| Crystal | Case | Method | Remark | Molecular adsorption energy (negative if bound) [eV] |
|---|---|---|---|---|
| amorphous SiO₂ with 4.1 OH per 100 Å² of surface | MoO2Cl2 adsorbed on a full inhibitor layer of butyl(dimethylamino)dimethylsilane (bound by SiMe2(nBu)(NMe2) + H* → SiC6H15* + C2H7N; 2.1 per nm²), less one molecule per cell,, in-plane cell area 1.45 nm² | HSE06-D3(BJ)//r2SCAN+rVV10 | not checked against measurements; one patch of a glass that a learned potential made; the slab has a lower form | -0.79 |